Simulation summary

DFT-r2SCAN gives Ti3Ag3Au (space group Cmmm) (-2.4% biaxial strain in the (010) plane, other dimensions held) a magnetic moment of 0.11 μB per atom.

DFT-PBEsol gives double perovskite NiMoBa2O6 (space group Fm-3m) (remark: not the ground state) a magnetic moment of 0.20 μB per atom.

DFT-HSE06 gives MnPbNa2P2O8 (space group P-3m1) a magnetic moment of 0.36 μB per atom.

rev-vdW-DF2 predicts that NiCoCl6 (space group P-31m) has a magnetic moment of 0.12 μB per atom.